DFT results

r²SCAN+rVV10 predicts that a single W adatom on two layers of pseudomorphic Zn on Cu(111) (remark: this method missed its lab check on metal adatoms; the adatom is metastable, as it's lower once it enters or rearranges the surface; functionals disagree on its spin; the added element's arrangement is assumed) has an adsorption energy relative to the free atom (negative = bound) of -2.841 eV.